1. Cr₂Y₂B₃ [C2/m, #12]: DFT-r2SCAN mean distance from the B site to its first shell of neighbours 2.005 Å
2. Al5BNP3As2 [Pm]: DFT-r2SCAN mean distance from the B site to its first shell of neighbours 1.566 Å